PBEsol gives the tetragonal GeNbTi (100) surface [I4/mmm] (thickness t = 11.2 Å) an E_vac − EF of 4.07 eV.